Computed values

ZrCl4 adsorbed on hydroxylated monoclinic HfO2(001), with 7.6 bridging OH per nm² (coverage 0.95 per nm², intact) was studied in r²SCAN+rVV10, where its shortest bond length between an Cl atom of the adsorbate and an Hf atom of the surface equals 2.64 Å, its shortest bond length between an Zr atom of the adsorbate and an O atom of the surface equals 2.06 Å, its shortest O-H···Cl hydrogen bond length, from surface H to acceptor Cl equals 2.42 Å and its largest change in Zr-Cl bond length on adsorption equals 0.409 Å.